DFT results

When a C atom (in C6H17HfN2S; bonded to 3 H and C; one of 2 alike) of the adsorbed product of the step O-Hf(NEtMe)3* + H2S → O-Hf(NEtMe)2(SH)* + HNEtMe (earlier: Hf(NEtMe)4 binds at O-H and loses NEtMe as HNEtMe) on silanol-terminated SiO2 (α-cristobalite, (101) face) with 4.9 single ≡Si–OH sites per nm² (coverage 0.61 × 10¹⁴ cm⁻²) is calculated with PBEsol ΔSCF on r²SCAN+rVV10 geometries (remark: not checked against measurements; the product may have lower forms), the C 1s XPS chemical shift with respect to C bonded to 3 H and one C in gaseous tetrakis(ethylmethylamido)hafnium is -0.41 eV.
We ran PBEsol ΔSCF on r²SCAN+rVV10 geometries on a C atom (bonded to H, 2 C and Mg; one of 5 alike) of intact adsorbed MgCp2 on hydroxylated monoclinic ZrO2(-111), with 4.5 bridging OH per nm² (coverage 0.75 per nm²) (remark: not checked against measurements; partly dissociated, with a bond stretched by over 18%; a bond of the surface opens) and found that its C 1s core-level shift with respect to C bound to H, 2 C and Mg in gas-phase magnesocene is -1.87 eV.
We ran PBEsol ΔSCF on r²SCAN+rVV10 geometries on a C atom (in a molecule with no bond to the surface; bonded to O and Mo; one of 6 alike) of intact adsorbed Mo(CO)6 on amorphous HfO2 with 6.7 OH per nm² (coverage 0.84 per nm²) (remark: not checked against measurements; one small patch, and a learned potential made the glass; less sure, as electrons probably drifted into a level that the hole pulls down) and found that its core-level C 1s binding-energy shift relative to C bonded to O and Mo in gaseous hexacarbonylmolybdenum is -0.92 eV.
We ran HSE06 ΔSCF on r²SCAN+rVV10 geometries on a C atom (in a molecule with no bond to the surface; bonded to 3 H and O) of intact adsorbed MeOH on amorphous Si3N4 (NH2: 4.3 nm⁻², NH: 4.3 nm⁻²) (coverage 0.86 × 10¹⁴ cm⁻²) (remark: not checked against measurements; one small patch, and a learned potential made the glass; the surface is metastable, as it has a lower form) and found that its C 1s ΔBE vs. C bonded to 3 H and O in MeOH gas is -1.88 eV.
We ran PBEsol ΔSCF on r²SCAN+rVV10 geometries on a C atom (bonded to 2 H, O and C) of intact adsorbed EtOH on bare zinc-blende ZnS(110) (coverage 0.82 × 10¹⁴ cm⁻²) (remark: not checked against measurements) and found that its C 1s core-electron binding-energy shift referenced to the C with 2 H, O and C neighbours in gas-phase EtOH is -0.41 eV.
When a C atom (in a molecule with no bond to the surface; bonded to H, 2 C and Pt; one of 4 alike) of intact adsorbed Pt(MeCp)Me3 on hydroxylated alpha-phase Al2O3 (0001) with 15.3 × 10¹⁴ bridging OH groups per cm² (coverage 0.73 × 10¹⁴ cm⁻²) is calculated with HSE06 ΔSCF on r²SCAN+rVV10 geometries (remark: not checked against measurements), the core-level C 1s binding-energy shift (relative to C bonded to H, 2 C and Pt in gaseous Pt(MeCp)Me3, a mean over 4 such atoms) is -0.82 eV.
We ran r²SCAN ΔSCF on r²SCAN+rVV10 geometries on a C atom (bonded to O and Co) of intact adsorbed Co(CO)3(NO) on bare Cu(111) (coverage 1.14 per nm²) (remark: not checked against measurements) and found that its C 1s BE shift (adsorbate-free surface WF added, ref. C bound to O and Co in Co(CO)3(NO) gas) is -2.71 eV, its initial-state part of the C 1s shift (relative to C bonded to O and Co in gaseous Co(CO)3(NO), after adding the adsorbate-free surface's work function) is -0.12 eV and its final-state (screening) part of the C 1s shift (relative to C bonded to O and Co in gaseous Co(CO)3(NO), after adding the adsorbate-free surface's work function) is -2.59 eV.
When Al on Si's site next to As on Si's site in 4H-SiC (P63mc) (4H polytype, charge 0, on the Si site with 4 C at 1.89 to 1.90 Å and the Si site with 4 C at 1.88 to 1.89 Å, atom: C with 2 Si at 1.87 Å, 1 As at 1.89 Å and 1 Al at 1.99 Å, 1.9 Å from the defect) is calculated with HSE06 ΔSCF on r²SCAN geometries (remark: such values missed their lab check), the carbon 1s core-electron binding energy minus its value at the same site in the defect-free lattice is 0.11 eV and the C 1s BE shift referenced to the mean over C sites in the pristine host is 0.14 eV.
We ran HSE06 ΔSCF on a C atom (bonded to 1 C at 1.65 Å and 3 Si at 1.92 to 1.94 Å; bonded to the added C; 7.0 Å into the 4H-SiC from the other interface) at C on Si's site (charge 0; 6.8 Å into the 4H-SiC from the interface) in a stack of nitrided SiO2 on the (11-20) face of 4H-SiC (remark: atoms' shifts narrowly missed their lab check; one small model of the interface) and found that its C 1s CLS vs. the mean BE inside defect-free 4H-SiC is 0.63 eV.
We ran HSE06 ΔSCF on r²SCAN+rVV10 geometries on a C atom (in C9H21O3Ti; bonded to H, O and 2 C; one of 3 alike) of the adsorbed product of the step Si-H* + Ti(OiPr)4 → Si-Ti(OiPr)3* + iPrOH on Si0.5Ge0.5(100)-(2×1):H with one H per dimer atom (coverage 0.82 × 10¹⁴ cm⁻²) (remark: not checked against measurements; one random arrangement of the alloy; the product may have lower forms) and found that its core-level C 1s binding-energy shift (relative to C bonded to H, O and 2 C in gaseous Ti(OiPr)4) is -0.44 eV.
When a C atom (in C2H6N; bonded to 3 H and N; one of 2 alike) of reacted W(NtBu)2(NMe2)2 (split into C10H24N3W (on Mo) and C2H6N (on Mo)) on adsorbate-free Mo (110) facet (coverage 0.65 × 10¹⁴ cm⁻²) is calculated with r²SCAN ΔSCF on r²SCAN+rVV10 geometries (remark: not checked against measurements; other products may be lower), the core-level C 1s binding-energy shift (relative to C bonded to 3 H and N in gaseous W(NtBu)2(NMe2)2, after adding the adsorbate-free surface's work function) is -0.74 eV, the initial-state part of the C 1s shift (relative to C bonded to 3 H and N in gaseous W(NtBu)2(NMe2)2, after adding the adsorbate-free surface's work function) is 1.65 eV and the final-state (screening) part of the C 1s shift (relative to C bonded to 3 H and N in gaseous W(NtBu)2(NMe2)2, after adding the adsorbate-free surface's work function) is -2.39 eV.
We ran RPBE ΔSCF on r²SCAN+rVV10 geometries on a C atom (in CH3O; bonded to 3 H and O) of reacted SiMe3(OMe) (split into C3H9Si (on N) and CH3O (on Ta)) on bare cubic TaN(100), distorted (coverage 0.65 per nm²) (remark: not checked against measurements; the thin slab distorts; the surface is metastable, as it has a lower form; the slab is probably too thin, so it may be 0.4 eV off; other products may be lower) and found that its core-level C 1s binding-energy shift (relative to C bonded to 3 H and O in gaseous SiMe3(OMe), after adding the adsorbate-free surface's work function) is -2.18 eV.